compound, system, method, remark, reaction threshold energy from thermochemistry at 0 K [eV]
gas-phase dissociative ionization e⁻ + Mo(NtBu)(NMe2) → Mo(NtBu)⁺ + NMe2 + 2 e⁻, -, ωB97M-V//ωB97X-D3(BJ), not checked against measurements, 9.44
"ionizing electron–Ru(NH2)3 collision in the gas phase that yields the Ru(NH2)2 cation, a neutral NH2 fragment and 2 free electrons", -, PBE0-D3(BJ)//ωB97X-D3(BJ), not checked against measurements, 10.56
"dissociative attachment of a free electron to LaI2(OH) (gas phase, products LaI(OH)⁻ and I)", -, ωB97M-V//ωB97X-D3(BJ), not checked against measurements, 2.92
electron-induced heterolytic dissociation CHF2OCH3 → CHF2O⁻ + CH3⁺ in the gas phase, parent molecule: difluoromethyl methyl ether, CCSD(T)//ωB97X-D3(BJ), not checked against measurements, 10.00
electron-attachment-induced cleavage of vapor-phase SrCl2 into neutral SrCl and the atomic chlorine anion, -, r2SCAN-D4//ωB97X-D3(BJ), not checked against measurements, 1.34
the gas-phase dissociative electron attachment e⁻ + CrF2 → CrF⁻ + F, -, CCSD(T)//ωB97X-D3(BJ), not checked against measurements, 4.31
the gas-phase dissociative electron attachment e⁻ + NEtMe2 → CH2NMe2⁻ + CH3, parent molecule: ethyldimethylamine, PBE0-D3(BJ)//ωB97X-D3(BJ), not checked against measurements, 3.74
the gas-phase dissociative electron attachment e⁻ + SiMe(NMe2)2 → Si(NMe2)2 + CH3⁻, -, ωB97M-V//ωB97X-D3(BJ), not checked against measurements, 1.59